Simulation summary

[HSE06-D3(BJ)//r²SCAN+rVV10] amorphous Al2O3 with 7.2 OH per 100 Å² of surface, SiHCl3 adsorbed, cell footprint 1.11 nm² (remark: not checked against measurements; includes a surface proton's move; one patch of a glass that a learned potential made; the slab has a lower form): adsorption energy for molecular (undissociated) adsorption, negative if favorable = -1.19 eV
[optB88-vdW//r²SCAN+rVV10] bare TiN(100), H2O adsorbed on a full inhibitor layer of pyridine (bound by pyridine → C5H4N* + ½ H2; 4.5 per nm²), 1.78 nm² cell (remark: r2SCAN+rVV10 missed its lab check on layers' densities and losses): adsorption energy for molecular (undissociated) adsorption, negative if favorable = -0.89 eV
[HSE06-D3(BJ)//r²SCAN+rVV10] amorphous Si3N4 with surface densities of 4.3 NH2 and 4.3 NH per nm², dimethylbis(methylcyclopentadienyl)hafnium adsorbed, cell footprint 2.33 nm² (remark: not checked against measurements; one patch of a glass that a learned potential made; the slab has a lower form): adsorption energy for molecular (undissociated) adsorption, negative if favorable = -1.01 eV
[rev-vdW-DF2//r²SCAN+rVV10] bare W(110), (cyclopentadienyl)tris(dimethylamido)hafnium adsorbed on a full inhibitor layer of ethanol (bound by EtOH → C2H5O* + ½ H2; 6.7 per nm²), 1.48 nm² cell (remark: not checked against measurements): adsorption energy for molecular (undissociated) adsorption, negative if favorable = -0.66 eV
[ωB97M-V//r²SCAN+rVV10] amorphous SiO2 with 4.1 OH per 100 Å² of surface, H2 adsorbed on a full inhibitor layer of 2,2,6,6-tetramethyl-3,5-heptanedione (enol) (bound by Hthd + OH* → C11H19O2* + H2O; 1.4 per nm²), cell footprint 1.45 nm² (remark: r2SCAN+rVV10 missed its lab check on layers' densities and losses; one patch of a glass that a learned potential made; the reference surface relaxed to a lower form; the slab has a lower form): adsorption energy for molecular (undissociated) adsorption, negative if favorable = -0.11 eV
[optB88-vdW//r²SCAN+rVV10] bare Ru(0001), (diisopropylamino)silane adsorbed on a full inhibitor layer of aniline (bound by aniline → C6H6N* + ½ H2; 1.9 per nm²), 1.57 nm² cell (remark: not checked against measurements): adsorption energy for molecular (undissociated) adsorption, negative if favorable = -2.66 eV